DFT-r2SCAN predicts that Al3Si2Y2 (No. 12) has an absorption of a small sphere in water (400 to 700 nm) of 11 μm²/μm³ and an absorption of a small sphere in water (700 to 1350 nm) of 4.2 μm²/μm³.
DFT-r2SCAN gives Ir3Se2Te4 (No. 12) an absorption of a small sphere in water (400 to 700 nm) of 9.4 μm²/μm³ and an absorption of a small sphere in water (700 to 1350 nm) of 3.6 μm²/μm³.
DFT-r2SCAN predicts that Pt2ZrSi (Cmcm) has an absorption of a small sphere in water (400 to 700 nm) of 9.8 μm²/μm³ and an absorption of a small sphere in water (700 to 1350 nm) of 4.1 μm²/μm³.
DFT-r2SCAN predicts that MnRhTaTi (No. 99) has an absorption of a small sphere in water (400 to 700 nm) of 8.9 μm²/μm³ and an absorption of a small sphere in water (700 to 1350 nm) of 4.7 μm²/μm³.
r2SCAN+rVV10 predicts that Pd2RhSe6 (No. 12) has an absorption of a small sphere in water (400 to 700 nm) of 14 μm²/μm³ and an absorption of a small sphere in water (700 to 1350 nm) of 4.4 μm²/μm³.
DFT-r2SCAN gives In3Sc3Zn2 (No. 189) an absorption of a small sphere in water (400 to 700 nm) of 17 μm²/μm³ and an absorption of a small sphere in water (700 to 1350 nm) of 5.1 μm²/μm³.
DFT-r2SCAN predicts that HfPTi2 (No. 63) has an absorption of a small sphere in water (400 to 700 nm) of 13 μm²/μm³ and an absorption of a small sphere in water (700 to 1350 nm) of 4.9 μm²/μm³.
DFT-r2SCAN gives Co4Ge6Sr (No. 121) an absorption of a small sphere in water (400 to 700 nm) of 9.4 μm²/μm³ and an absorption of a small sphere in water (700 to 1350 nm) of 2.3 μm²/μm³.
DFT-r2SCAN predicts that Ag4In5La2 (No. 71) has an absorption of a small sphere in water (400 to 700 nm) of 17 μm²/μm³ and an absorption of a small sphere in water (700 to 1350 nm) of 4.3 μm²/μm³.
DFT-r2SCAN gives CaMg2Sn3 (No. 65) an absorption of a small sphere in water (400 to 700 nm) of 14 μm²/μm³ and an absorption of a small sphere in water (700 to 1350 nm) of 3.6 μm²/μm³.
DFT-r2SCAN gives AuB4Pd12 (No. 204) an absorption of a small sphere in water (400 to 700 nm) of 19 μm²/μm³ and an absorption of a small sphere in water (700 to 1350 nm) of 5.9 μm²/μm³.
DFT-r2SCAN predicts that AlMg2Zn (No. 47) has an absorption of a small sphere in water (400 to 700 nm) of 5.7 μm²/μm³ and an absorption of a small sphere in water (700 to 1350 nm) of 2.2 μm²/μm³.
DFT-r2SCAN predicts that As2HfPd (No. 129) has an absorption of a small sphere in water (400 to 700 nm) of 14 μm²/μm³ and an absorption of a small sphere in water (700 to 1350 nm) of 3.7 μm²/μm³.
r2SCAN+rVV10 predicts that PdSbSe3 (P21/m) has an absorption of a small sphere in water (400 to 700 nm) of 15 μm²/μm³ and an absorption of a small sphere in water (700 to 1350 nm) of 5.8 μm²/μm³.
r2SCAN+rVV10 predicts that PSiSn (No. 63) has an absorption of a small sphere in water (400 to 700 nm) of 14 μm²/μm³ and an absorption of a small sphere in water (700 to 1350 nm) of 4.2 μm²/μm³.
DFT-r2SCAN gives PdPt6Ta (No. 123) an absorption of a small sphere in water (400 to 700 nm) of 8.9 μm²/μm³ and an absorption of a small sphere in water (700 to 1350 nm) of 3.6 μm²/μm³.
r2SCAN+rVV10 gives Dy6FeTe2 (No. 189) an absorption of a small sphere in water (400 to 700 nm) of 20 μm²/μm³ and an absorption of a small sphere in water (700 to 1350 nm) of 6.2 μm²/μm³.
DFT-r2SCAN predicts that GeLaPd (No. 187) has an absorption of a small sphere in water (400 to 700 nm) of 18 μm²/μm³ and an absorption of a small sphere in water (700 to 1350 nm) of 6.6 μm²/μm³.
DFT-r2SCAN gives Al13Pd2 (No. 2) an absorption of a small sphere in water (400 to 700 nm) of 6.6 μm²/μm³ and an absorption of a small sphere in water (700 to 1350 nm) of 1.6 μm²/μm³.
DFT-r2SCAN gives IrAuSn4 (P4/mmm) an absorption of a small sphere in water (400 to 700 nm) of 14 μm²/μm³ and an absorption of a small sphere in water (700 to 1350 nm) of 5.0 μm²/μm³.
DFT-r2SCAN predicts that GaLaPdPt (No. 187) has an absorption of a small sphere in water (400 to 700 nm) of 21 μm²/μm³ and an absorption of a small sphere in water (700 to 1350 nm) of 6.1 μm²/μm³.
DFT-r2SCAN gives Ca4Cu2Ag5 (P2/m) an absorption of a small sphere in water (400 to 700 nm) of 32 μm²/μm³ and an absorption of a small sphere in water (700 to 1350 nm) of 6.5 μm²/μm³.
DFT-r2SCAN predicts that Pt5SbSi (No. 123) has an absorption of a small sphere in water (400 to 700 nm) of 11 μm²/μm³ and an absorption of a small sphere in water (700 to 1350 nm) of 3.5 μm²/μm³.
r2SCAN+rVV10 predicts that Po2ScTl (No. 166) has an absorption of a small sphere in water (400 to 700 nm) of 6.5 μm²/μm³ and an absorption of a small sphere in water (700 to 1350 nm) of 0.83 μm²/μm³.